Formula; Symmetry; Case; Functional; Result
Sr2MgB2O6; C2/m, no. 12; (100) slab, 8.0 Å film; PBE; ionization energy 4.39 eV
YGa2; P6/mmm, no. 191; Ga-site Sn (Sn_{Ga}), 25% Sn; PBE; N(E) within ~0.4 eV of E_F 0.355 states/eV per atom